Computed values

crystal & space group & case & method & calculated Kane energy at the minimum direct band gap [eV] \\
\hline
NaAgCdSe₂ (sodium silver cadmium selenide) & P3m1 & gap: HSE06, wavelength: 589, thickness: 500 & r2SCAN & 1.21 \\